compound & symmetry & system & theory & remark & ³³S NQCC [MHz] & local spin population from Voronoi analysis [electrons] \\
\hline
diamond cubic Si & Fd-3m & S on Si's site next to a vacancy of Si, charge -1, spin 1/2, about Cs symmetry, nucleus: S with 3 Si at 2.31 Å, part of the defect, 3.76 Å from the atom with the most spin & PBEsol on HSE06 geometries & not a gapped ground state in this method; sensitive to the k-mesh & 22.5 & 0.018 \\
InGaZnO$_{4}$ & P2/m & S$_{O}$ defect, Ga and Zn ordered in rows, charge +3, spin 1/2, on the O site with 3 In and 1 Zn at a mean 2.12 Å, about C1 symmetry, nucleus: S with 1 O at 1.63 Å, 1 Zn at 2.37 Å and 1 In at 2.49 Å, part of the defect and with the most spin & PBEsol on HSE06 geometries & this charge is never the stable one & 42.3 & 0.442 \\